Computed values

At the PBEsol level, a neutral Pd-on-Mg antisite (next to 7 Mg and 7 Pd) in Mg4Pd3 (R-3) (28-atom cell) shows a density of states within about 0.4 eV of the Fermi level of 0.397 states/eV per atom. According to SevenNet-0 (machine-learned potential), AlBi2GaO6 (Pcc2, orthorhombic) has a transverse speed of sound in a polycrystal of 2.300 km/s and an elastic Debye temperature of 315.8 K. At the HSE06+D3 level, a two-dimensional (2D) nanosheet of Br2ClIn (C2, monoclinic) (1-layer-thick film) shows a calculated band gap of 4.5 eV. At the HSE06 level, a (100)-oriented surface of GeO4Ti (I-4m2, tetragonal) (5.6 Å thick) shows a calculated smallest direct gap of 4.009 eV. According to r2SCAN, CuZn15Zr16 (Fm-3m, cubic) has a density of states within about 0.4 eV of the Fermi level of 0.539 states/eV per atom. At the r2SCAN level, CSc4Se3 (Cmmm, orthorhombic) shows a lattice constant a of 7.587 Å, a lattice constant b of 10.62 Å and a lattice constant c of 3.665 Å. At the PET-MAD-S 1.6 (machine-learned potential) level, a (010)-oriented surface of Ga3PdSn (P2_1/m, monoclinic) (7.8 Å thick) shows a surface energy of 0.7 J/m². According to LDA, a (100)-oriented surface of AsCa2H (P4/nmm, tetragonal) (8.7 Å thick) (remark: doubtful: it includes the strain energy of another functional's geometry) has a surface energy of 0.8 J/m². At the LDA level, a (110)-oriented surface of AuCu2Rh (P4/mmm, tetragonal) (5.8 Å thick) shows a work function of 5.3 eV. At the HSE12s level, a (10-10)-oriented surface of NbPdSi (P-62m, hexagonal) (14.8 Å thick) shows a work function of 4.3 eV. According to HSE06, MgNi6Ga8 (R-3) (remark: doubtful: it includes the strain energy of another functional's geometry) has a formation energy of -0.4 eV per atom. At the r2SCAN+rVV10+SOC level, La8Pt5AuPb2 (Fmm2) shows a density of states within about 0.4 eV of the Fermi level of 0.667 states/eV per atom. According to PBEsol, a sulfur atom occupying an oxygen lattice site in La2O2Zn (I4/mmm, tetragonal) (1 in every 10 substituted) has a density of states within about 0.4 eV of the Fermi level of 0.522 states/eV per atom. According to HISS, a hafnium atom occupying a vanadium lattice site in Cl2IV (Amm2, orthorhombic) (1 in every 8 substituted) has a net spin moment of the cell of 15 μB and a largest spin moment on one atom of 2.444 μB. According to HSE06, a zirconium atom occupying a titanium lattice site in perovskite AlCTi3 (1 in every 24 substituted) has a substitution energy of 0.5 eV. At the r2SCAN level, a (001) film of SrNi2In2 (about 10 Å thick (on the ordered crystal's own axes)) shows a density of states within about 0.2 eV of the Fermi level of 0.692 states/eV per atom. According to AM05, the neutral phosphorus vacancy (site 4 of 4) in AsIn4P2Sb (Pm, monoclinic) (32 atoms per supercell, pure elements as reference) (remark: doubtful: it includes the strain energy of another functional's geometry) has a formation energy of 2.1 eV. At the HSE06 level, a cobalt atom occupying an iridium lattice site in BiIrTi6 (Pm-3, cubic) (1 in every 4 substituted) shows a substitution energy of 3.1 eV. At the LDA+U level, a two-dimensional (2D) nanosheet of F12NiV2 (P-1, triclinic) (1-layer-thick film) (remark: doubtful) shows a hole mass (harmonic mean over directions) of 4.956 m_e. At the HISS level, a thin (100)-oriented layer of AsCuSe2 (thickness: approx. 8 Å, indexing: ordered cell) shows a calculated band gap of 1.1 eV. At the HSE12s level, a (110)-oriented surface of AuBa2Cu (Fm-3m, cubic) (11.0 Å thick) (remark: doubtful: it includes the strain energy of another functional's geometry) shows a surface energy of 0.4 J/m². According to DD-RSH-CAM, Bi substituting for Ta in KTaO3 (Pm-3m) (1 in 8) has a calculated widest gap near the Fermi level of 3.426 eV and a calculated gap between filled and empty levels of 3.426 eV. Measurements on undoped KTaO3 (perovskite, Pm-3m) find a band gap of 3.5 eV (approximate). At the BEEF-vdW level, a (101)-oriented surface of Cu4Pt5W (P4/mmm, tetragonal) (10.9 Å thick) shows a density of states within about 0.2 eV of the Fermi level of 0.761 states/eV per atom. According to HSE06, an indium atom occupying a bismuth lattice site in Bi2Ca4Sb (I-42d, tetragonal) (1 in every 8 substituted) has a substitution energy of 0.3 eV.